Calculated properties

r2SCAN gives NiNa2CuO4 (P2/m) an avg. NN distance at the Na site (2 neighbors) of 2.355 angstrom.